DFT results

Task: estimate the ωB97X-D3(BJ) result for gaseous W(NH2)3 (name: triamidotungsten).
Answer: W-N distance (center to ligand) 1.970 Å and N-W-N angle 120 degrees

Q: What does r2SCAN+rVV10 give for non-polar orthorhombic (Pbcn) HfO2 with Y on 12.5% of the cation sites and Ta on 12.5% of the cation sites (stress-free, one quasi-random Hf24Y4Ta4O64 cell)?
A: The volume per cation site is 36.75 Å³.

Q: What does RPBE give for substitutional Zn on Si sites at the (112)[1-10] symmetric tilt grain boundary of C11b-MoSi2 (solute coverage of one atom per 0.82 nm²) (remark: not checked against measurements)?
A: The Rice-Wang change in the work of separation per solute atom (negative if embrittling) (solute at its most stable site on either fracture surface) is -0.37 eV.

Q: What does hybrid DFT (HSE06) give for Pt5HgP (P4/mmm) (r2SCAN structure)?
A: The mean Fermi velocity is 7.72 ×10⁵ m/s.

Q: What does ωB97M-V//ωB97X-D3(BJ) give for the gas-phase dissociative ionization e⁻ + tBu-dad → (CH3)3CNCHCHNC(CH2)(CH3)2 + H⁺ + 2 e⁻ (parent molecule: 1,4-di-tert-butyl-1,4-diazabutadiene)?
A: The thermochemical threshold energy at 0 K is 17.79 eV.

Task: estimate the ωB97X-D3(BJ) result for the gas-phase protolysis Sc(N(CH3)2)3 + HCl → Sc(N(CH3)2)2Cl + HN(CH3)2.
Answer: Sc-Cl distance (new bond in the first product) 2.35 Å, Sc-Cl Mayer bond order (new bond in the first product) 0.95, Hirshfeld charge on the Sc in the first product 0.68 e, H-N distance (new bond in the second product) 1.01 Å and H-N Mayer bond order (new bond in the second product) 0.98

Q: What does harmonic transition-state theory on optB88-vdW//rev-vdW-DF2 give for the reaction CHCHCHCHCCHO* → CCHCHCHCCHO* + H* on Ir(211) (remark: the same calculation in rev-vdW-DF2 missed its lab check on barriers)?
A: The log10 of the forward rate constant in s⁻¹ (200 °C) is 4.4, the log10 of the forward rate constant in s⁻¹ (300 °C) is 6.1, the log10 of the forward rate constant in s⁻¹ (400 °C) is 7.2 and the log10 of the backward rate constant in s⁻¹ (300 °C, per site at unit coverages) is 6.5.

Task: estimate the transition-state theory with Eckart tunneling on PBE0-D3(BJ)//ωB97X-D3(BJ) result for SiCl(CH3)3 + SiH4 → CH3SiCl(CH3)SiH3 + CH4 (silylation, gas phase) (remark: not checked against measurements).
Answer: log10 of the rate constant in cm³ molecule⁻¹ s⁻¹ (100 °C, high-pressure limit) -52.8, log10 of the rate constant in cm³ molecule⁻¹ s⁻¹ (200 °C, high-pressure limit) -44.6, log10 of the rate constant in cm³ molecule⁻¹ s⁻¹ (300 °C, high-pressure limit) -39.1 and log10 of the rate constant in cm³ molecule⁻¹ s⁻¹ (400 °C, high-pressure limit) -35.2

Q: What does r2SCAN+rVV10 give for a shorted parallel-plate capacitor made of (0001)-oriented WZ AlN and (111)-oriented, titanium-terminated TiC electrodes (monodomain film of 8 cation layers, rocksalt TiC electrodes strained to the film lattice, sharp interfaces, layer index increasing along P) (remark: not checked against measurements)?
A: The mean cation Bader charge in cation plane 1 is 2.39 e, the mean cation Bader charge in cation plane 2 is 2.40 e, the mean cation Bader charge in cation plane 3 is 2.40 e, the mean cation Bader charge in cation plane 4 is 2.40 e, the mean cation Bader charge in cation plane 5 is 2.40 e and the mean cation Bader charge in cation plane 6 is 2.40 e.

Q: What does DFT (r2SCAN) give for an extra Pd atom in amorphous Ta36Si14N50 (relaxed from the largest voids, mean over sites) (remark: not checked against measurements; a learned potential made the glass; the glass settled further at some sites)?
A: The solution energy (against bulk Pd) is 0.47 eV.

Task: estimate the hybrid DFT (HSE06) result for interstitial C in beta-Si3N4 (P63/m) (charge 0, spin 1, about Cs symmetry, nucleus: Si with 3 N at 1.72 to 1.73 Å and 1 C at 1.86 Å, 2.55 Å from the atom with the most spin, mean of 2 alike) (remark: the isotropic part lacks core polarization).
Answer: principal ²⁹Si hyperfine value (smallest in size) -74.0 MHz, principal ²⁹Si hyperfine value (middle in size) -74.8 MHz and principal ²⁹Si hyperfine value (largest in size) -89.0 MHz

Q: What does HSE06-D3(BJ)//r2SCAN+rVV10 with a ωB97M-V cluster correction give for the etch step (*O)Si(OH)3 + HF(g) → *OH + SiF(OH)3(g) (HF breaking the last Si-O back bond; once the site has reacted with 2 H2O) on α-cristobalite SiO2(101) at a single-silanol coverage of 4.9 groups/nm² (supercell cross-section 1.63 nm²) (remark: not checked against measurements)?
A: The adsorption energy before reaction (negative if bound) is -0.71 eV, the reaction energy (from the separated reactants to the separated products) is 0.37 eV, the reaction energy (from the separated reactants to the adsorbed products, before desorption) is -0.83 eV and the desorption energy of the gaseous product is 1.21 eV.